PBE+D3(BJ) run on magnesium indium selenide (space group R-3m), two-dimensional crystal, 1-layer slab finished: E_vac − E_CBM = 4.46 eV
PBE run on zinc-blende tin carbide (1 1 0) (space group F-43m), H-passivated thin film, t = 7.2 Å finished: E_vac − E_CBM = 2.56 eV
HSE06@PBE run on GaInN2 (1 0 0) (space group Pmn2_1), thickness t = 6.8 Å finished: E_vac − E_CBM = 4.49 eV
LDA run on InYTeSe (11-20) (space group R3m), thickness t = 6.3 Å finished: E_vac − E_CBM = 3.35 eV
LDA run on Mo4SSe7 (space group Cm), sheet, 1 layer (remark: doubtful) finished: E_vac − E_CBM = 4.11 eV
HSE03 run on rock-salt PbSe (space group Fm-3m), (001) surface, 18.3 Å film finished: E_vac − E_CBM = 3.57 eV [observed: PbSe (Fm-3m): electron affinity 4.2 eV]
SCAN run on GaIn2S3, two-dimensional crystal finished: E_vac − E_CBM = 4.08 eV
r2SCAN run on W3Te5Se, sheet (remark: doubtful) finished: E_vac − E_CBM = 3.59 eV
PBE0@PBE run on ZnMg3O4 (11-20) (space group P3m1), thickness t = 4.8 Å finished: E_vac − E_CBM = 2.30 eV
HSE06@PBE run on In2SeS (space group P3m1), two-dimensional crystal, 1-layer slab (remark: doubtful) finished: E_vac − E_CBM = 4.33 eV
PBEsol run on GeSiCSn (11-20) (space group R3m), thickness t = 7.5 Å finished: E_vac − E_CBM = 4.37 eV
PBE run on SnScSe2I (1 0 0) (space group I-4m2), thickness t = 4.5 Å finished: E_vac − E_CBM = 4.08 eV
PBEsol+D3(BJ) run on zinc-blende mercury sulfide (1 1 0), thickness t = 12.5 Å finished: E_vac − E_CBM = 4.99 eV
MS2 run on rhombohedral perovskite AlBiO3 (11-20), thickness t = 10.8 Å finished: E_vac − E_CBM = 3.40 eV
r2SCAN run on calcium chloride (1 1 1) (space group Fm-3m), thickness t = 11.5 Å finished: E_vac − E_CBM = 2.02 eV
PBEsol run on HZO (0 1 0) (space group Pc), thickness t = 10.1 Å finished: E_vac − E_CBM = 3.64 eV
LDA run on InGaTe2 (space group R-3m), (11-20) surface, 4.2 Å film finished: E_vac − E_CBM = 4.98 eV
PW91 run on α-quartz SiO2 (space group P3221), (0001) surface, 16.4 Å film finished: E_vac − E_CBM = 4.50 eV [observed: SiO2 (phase not stated): electron affinity 0.9 eV]
PBE run on HfSnS4 (space group P21), (100) surface, 18.6 Å film finished: E_vac − E_CBM = 5.81 eV
optB88-vdW run on BiSbSeTe2 (space group R3m), two-dimensional crystal, 1-layer slab (remark: doubtful) finished: E_vac − E_CBM = 4.35 eV
PBE run on wurtzite InP (space group P63mc), (10-10) surface, 14.5 Å film finished: E_vac − E_CBM = 4.29 eV [observed: InP (zinc blende, F-43m): electron affinity 4.38 eV (300 K)]
rSCAN run on CrCl3 (space group C2/m), sheet, 2 layers finished: E_vac − E_CBM = 4.93 eV
PBEsol run on Sn2KAsBr2 (11-20) (space group P-6m2), thickness t = 6.3 Å finished: E_vac − E_CBM = 4.18 eV
PBE run on GaInSb2 (11-20) (space group P3m1), thickness t = 6.7 Å finished: E_vac − E_CBM = 4.21 eV
rev-vdW-DF2 run on SnGeTe2 (0 1 0) (space group Cm), thickness t = 4.3 Å finished: E_vac − E_CBM = 3.93 eV
PBE+D3 run on Sb4S3Se3 (space group P2/m), two-dimensional crystal, 2-layer finished: E_vac − E_CBM = 4.97 eV
r2SCAN run on MoSeTe (space group P-3m1), sheet, 2 layers finished: E_vac − E_CBM = 4.46 eV
PBEsol run on silicon (1 1 1), H-passivated thin film, t = 12.6 Å finished: E_vac − E_CBM = 3.88 eV
rev-vdW-DF2 run on cadmium metagermanate (11-20) (space group R-3c), thickness t = 5.3 Å finished: E_vac − E_CBM = 5.21 eV
r2SCAN+D4 run on BiSbTe3 (space group R3m), two-dimensional crystal, 2-layer (remark: doubtful) finished: E_vac − E_CBM = 4.33 eV
PBEsol run on orthorhombic LaScO3 (space group Pnma), (001) surface, 5.6 Å film finished: E_vac − E_CBM = 2.15 eV
PBEsol run on WZ gallium arsenide (10-10), thickness t = 13.9 Å finished: E_vac − E_CBM = 4.07 eV [observed: GaAs (F-43m): electron affinity 4.07 eV (300 K)]